aqueous cleavage of the Al-N bond of [Al(OH)3-NH2]⁻ (a cluster model of AlN in an alkali) by water, extra explicit H2O: 3, medium: pure water, reaction: hydrolysis by r²SCAN-D4/SMD//B3LYP-D4 (remark: this method missed its lab check; the change with temperature is unreliable; the metal has fewer neighbors than in many solids, so may react far more easily than its film; the metal may hold too few waters; ωB97M-V's barriers on metals are below measured ones) → log10 of the Eyring rate per bond in s⁻¹ (80 °C, in pure water) 11.6, log10 of the Eyring rate per bond in s⁻¹ (160 °C, in pure water) 12.1
aqueous oxidation of the Si-H bond of SiH-H on an edge of a ten-atom cage cut from silicon and capped with H, as on a (100) face (a cluster model of silicon) by H2O2, with 3 extra water molecules treated explicitly, 1 mol L⁻¹ etchant, oxidation via a multistep mechanism by PBE0-D3(BJ)/SMD//B3LYP-D4 (remark: this method missed its lab check; the change with temperature is unreliable) → log10 of the Eyring rate per bond in s⁻¹ (80 °C, 1 mol/L of etchant) -6.9
H₃PO₄ attack on a Sc(OH)F(H₂O)-OSc(OH)₂(H₂O) cluster representing Sc₂O₃ with Sc–O bond rupture in aqueous medium, with 3 extra explicit water molecules and 1 M etchant, route where the new group first attaches to the metal by LC-ωPBE-D3(BJ)/SMD//B3LYP-D4 (remark: this method missed its lab check; the change with temperature is unreliable; rough, as its top isn't a saddle; the metal has fewer neighbors than in many solids, so may react far more easily than its film; the metal may hold too few waters; ωB97M-V's barriers on metals are below measured ones; forms with a further bridge, which can be much lower, were left out) → log10 of the Eyring rate per bond in s⁻¹ (80 °C, 1 mol/L of etchant) 8.9, log10 of the Eyring rate per bond in s⁻¹ (160 °C, 1 mol/L of etchant) 9.8
the aqueous cleavage of the Si-N bond of Si(OH)3-NHSiH3 (a cluster model of silicon nitride) by NH2O⁻, 3 further explicit waters, etchant at 1 mol/L, associative path by ωB97M-V/C-PCM//B3LYP-D4 (remark: this method missed its lab check; the change with temperature is unreliable; ωB97M-V's Si-N barriers are far below those from measured etch rates) → log10 of the Eyring rate per bond in s⁻¹ (80 °C, 1 mol/L of etchant) 3.7
W–O bond cleavage in WO₂(OH)-OWO₂OH (a cluster model of WO₃) by OH⁻ in aqueous solution, 1 M etchant, +2 explicit H2O, hydrolytic cleavage by LC-ωPBE-D3(BJ)/SMD//B3LYP-D4 (remark: this method missed its lab check; the change with temperature is unreliable; the metal has fewer neighbors than in many solids, so may react far more easily than its film; the metal may hold too few waters; ωB97M-V's barriers on metals are below measured ones; forms with a further bridge, which can be much lower, were left out) → log10 of the Eyring rate per bond in s⁻¹ (80 °C, 1 mol/L of etchant) 10.6
oxidative attack of aqueous H₂O₂ on the Ge–Si bond of the Ge(OSiH₃)₂(SiH₃)-SiH₃ cluster used to model SiGe below its native oxide, with 3 extra water molecules treated explicitly, 1 mol L⁻¹ etchant, oxidation via a multistep mechanism by PBE0-D3(BJ)/SMD//B3LYP-D4 (remark: this method missed its lab check; the change with temperature is unreliable; ωB97M-V's barriers for Ge and SiGe are far above those from measured etch rates) → log10 of the Eyring rate per bond in s⁻¹ (80 °C, 1 mol/L of etchant) -2.0
the aqueous cleavage of the Si-N bond of Si(NH2)3-NH2 (a cluster model of silicon nitride) by acetic acid, 3 further explicit waters, etchant at 1 mol/L, associative path by ωB97M-V/C-PCM//B3LYP-D4 (remark: this method missed its lab check; the change with temperature is unreliable; ωB97M-V's Si-N barriers are far below those from measured etch rates) → log10 of the Eyring rate per bond in s⁻¹ (80 °C, 1 mol/L of etchant) 6.1
the aqueous cleavage of the Al-Sb bond of Al(OH)2(H2O)-SbH2 (a cluster model of AlSb) by acid hydrolysis with H3O⁺, 3 further explicit waters, etchant at 1 mol/L, hydrolysis by ωB97M-V/C-PCM//B3LYP-D4 (remark: this method missed its lab check; the change with temperature is unreliable; the metal has fewer neighbors than in many solids, so may react far more easily than its film; the metal may hold too few waters; ωB97M-V's barriers on metals are below measured ones) → log10 of the Eyring rate per bond in s⁻¹ (80 °C, 1 mol/L of etchant) 6.0, log10 of the Eyring rate per bond in s⁻¹ (160 °C, 1 mol/L of etchant) 5.4
Si-H bond oxidation by aqueous peracetic acid (Si cluster model SiH₂(SiH₃)-H), with 3 extra water molecules treated explicitly, 1 mol L⁻¹ etchant, oxidation via a multistep mechanism by PBE0-D3(BJ)/SMD//B3LYP-D4 (remark: this method missed its lab check; the change with temperature is unreliable) → log10 of the Eyring rate per bond in s⁻¹ (80 °C, 1 mol/L of etchant) -7.1
In–As bond cleavage in In(OH)₂(H₂O)-AsH₂ (a cluster model of InAs) by OH⁻ in aqueous solution, 1 M etchant, +3 explicit H2O, hydrolytic cleavage by DLPNO-CCSD(T)/CBS//B3LYP-D4 plus ωB97M-V/SMD solvation (remark: this method missed its lab check; the change with temperature is unreliable; the metal has fewer neighbors than in many solids, so may react far more easily than its film; the metal may hold too few waters; ωB97M-V's barriers on metals are below measured ones) → log10 of the Eyring rate per bond in s⁻¹ (80 °C, 1 mol/L of etchant) -4.0
silicon–hydrogen bond cleavage by the HF₂⁻ ion in water for silicon modeled as a SiH(SiH₃)₂-H cluster, plus 4 explicit H2O, etchant conc. 1 M, proceeding associatively by ωB97M-V/C-PCM//B3LYP-D4 (remark: this method missed its lab check; the change with temperature is unreliable) → log10 of the Eyring rate per bond in s⁻¹ (80 °C, 1 mol/L of etchant) -0.3
W–O bond scission in aqueous WO₂(OH)-OWO₂OH, a molecular model of WO₃, by H2O with the aid of NH₃, 1 M etchant, +3 explicit H2O, hydrolytic cleavage by r²SCAN-D4/SMD//B3LYP-D4 (remark: this method missed its lab check; the change with temperature is unreliable; the metal has fewer neighbors than in many solids, so may react far more easily than its film; the metal may hold too few waters; ωB97M-V's barriers on metals are below measured ones; forms with a further bridge, which can be much lower, were left out) → log10 of the Eyring rate per bond in s⁻¹ (80 °C, 1 mol/L of etchant) 6.4